Computed values

Crystal & Space group & Case & measured & Theory & Result \\
\hline
YRuIr & Imma, orthorhombic & (001) in-plane biaxial strain of +3%, no out-of-plane cell relaxation & - & GGA-PBEsol & electronic density of states near the Fermi level (within about 0.2 eV) 1.034 states/eV per atom; strain energy 39.50 meV per atom; half-trace of the in-plane stress tensor (compression negative) 11.26 GPa \\
MgHfZn6 & P4/mmm, tetragonal & - & - & HSE & electronic density of states near the Fermi level (within about 0.2 eV) 0.402 states/eV per atom \\
Zr2Sn & I4/mcm, tetragonal & - & - & r2SCAN+SOC & electronic density of states near the Fermi level (within about 0.2 eV) 0.450 states/eV per atom \\
ZrPdAg2 & I4/mmm, tetragonal & - & - & LDA & electronic density of states near the Fermi level (within about 0.2 eV) 0.749 states/eV per atom; average Fermi velocity 2.951 10⁵ m/s \\
MoV2S4Se2 & P-3m1 & - & - & rVV10+SOC & electronic density of states near the Fermi level (within about 0.2 eV) 0.515 states/eV per atom; largest on-site spin moment 0.707 Bohr magnetons; max. abs. orbital moment on a single atom 0.010 Bohr magnetons \\
TaNb3BiN3 & Cm, monoclinic & - & - & OFR2 & electronic density of states near the Fermi level (within about 0.2 eV) 0.343 states/eV per atom \\
Mg2ScSn & P4/mmm, tetragonal & under biaxial strain of +2.4% in the (001) plane & - & vdW-DF-cx & electronic density of states near the Fermi level (within about 0.2 eV) 0.401 states/eV per atom; average Fermi velocity 6.062 10⁵ m/s; strain energy 10.05 meV per atom; half-trace of the in-plane stress tensor (compression negative) 3.065 GPa \\
Si4C3Ge & P-43m, cubic & at a pressure of 16 GPa & - & GGA-PBEsol & electronic density of states near the Fermi level (within about 0.2 eV) 0.160 states/eV per atom \\
Co2PtAl3 & P4/mmm, tetragonal & - & - & LDA & electronic density of states near the Fermi level (within about 0.2 eV) 0.311 states/eV per atom \\
BaPd2Au & R-3m, rhombohedral & - & - & r²SCAN & electronic density of states near the Fermi level (within about 0.2 eV) 0.328 states/eV per atom; average Fermi velocity 8.547 10⁵ m/s; orientationally averaged unscreened plasma frequency 5.170 eV; ħω_p,ab 6.073 eV; Drude plasma frequency for light polarized along c 2.535 eV; direction-averaged ρλ 16.60 10⁻¹⁶ Ω m² \\
Y2AgGa & P4/mmm, tetragonal & - & - & r²SCAN & electronic density of states near the Fermi level (within about 0.2 eV) 0.584 states/eV per atom; average Fermi velocity 4.293 10⁵ m/s; orientationally averaged unscreened plasma frequency 3.835 eV; ħω_p,ab 3.874 eV; Drude plasma frequency for light polarized along c 3.755 eV; direction-averaged ρλ 17.03 10⁻¹⁶ Ω m² \\
TaTiSi2C4 & P3m1, trigonal & - & - & HISS+SOC & electronic density of states near the Fermi level (within about 0.2 eV) 0.205 states/eV per atom \\
YScGe & P4/nmm, tetragonal & - & - & HISS+SOC & electronic density of states near the Fermi level (within about 0.2 eV) 0.414 states/eV per atom \\
CrB-type YGe & Cmcm, orthorhombic & ε_[100] = -2.4%, uniaxial & - & r²SCAN & electronic density of states near the Fermi level (within about 0.2 eV) 0.492 states/eV per atom; average Fermi velocity 4.670 10⁵ m/s; uniaxial tensile stress (negative in compression) -2.970 GPa \\
ZrCu2Ga & P4/mmm & - & - & LDA & electronic density of states near the Fermi level (within about 0.2 eV) 0.846 states/eV per atom; average Fermi velocity 3.721 10⁵ m/s \\
Zr2Si3C5 & Imm2, orthorhombic & - & - & GGA-PBEsol & electronic density of states near the Fermi level (within about 0.2 eV) 0.111 states/eV per atom; Hill shear modulus 116.2 GPa; E_VRH 291.7 GPa; Poisson's ratio (Voigt–Reuss–Hill average) 0.255; polycrystalline longitudinal elastic wave velocity v_l 8.608 km s⁻¹; transverse acoustic velocity v_T in polycrystalline form 4.938 km s⁻¹ \\
Sr4ZnIn & P4/mmm, tetragonal & ε_[001] = +2.4%, uniaxial & - & GGA-PBEsol & electronic density of states near the Fermi level (within about 0.2 eV) 0.789 states/eV per atom; strain energy 1.587 meV per atom; uniaxial tensile stress (negative in compression) 0.502 GPa \\
InMgBi & F-43m, cubic & at a pressure of 3 GPa & - & r²SCAN & electronic density of states near the Fermi level (within about 0.2 eV) 0.271 states/eV per atom; average Fermi velocity 7.278 10⁵ m/s \\
tetragonal SrRuO3 & I4/mcm, tetragonal & +2% strain along the [001] axis, no transverse cell relaxation & unstrained SrRuO3 (perovskite, Pnma): ordered moment 1.4 μB (for Ru, neutron diffraction) & r2SCAN+SOC & electronic density of states near the Fermi level (within about 0.2 eV) 0.268 states/eV per atom; largest on-site spin moment 1.449 Bohr magnetons; max. abs. orbital moment on a single atom 0.032 Bohr magnetons \\
SnPbGe3Si3 & Pm, monoclinic & (001) in-plane biaxial strain of +2%, no out-of-plane cell relaxation & - & OFR2 & electronic density of states near the Fermi level (within about 0.2 eV) 0.050 states/eV per atom \\
VB2 & R-3m & -0.8% uniaxial strain along [0001] & - & HSE & electronic density of states near the Fermi level (within about 0.2 eV) 0.129 states/eV per atom; strain energy 0.927 meV per atom; uniaxial tensile stress (negative in compression) -4.922 GPa \\
D022 VAl3 & I4/mmm, tetragonal & (110) in-plane biaxial strain of +1%, no out-of-plane cell relaxation & - & LDA & electronic density of states near the Fermi level (within about 0.2 eV) 0.248 states/eV per atom; average Fermi velocity 2.044 10⁵ m/s; strain energy 3.019 meV per atom; half-trace of the in-plane stress tensor (compression negative) 3.398 GPa \\
Ti5Ru & P4/mmm, tetragonal & - & - & r2SCAN+SOC & electronic density of states near the Fermi level (within about 0.2 eV) 1.274 states/eV per atom \\
Ca2CuO3 & Immm, orthorhombic & ε_[100] = -2%, uniaxial & - & HSE & electronic density of states near the Fermi level (within about 0.2 eV) 0.087 states/eV per atom; strain energy 2.903 meV per atom; uniaxial tensile stress (negative in compression) -3.797 GPa \\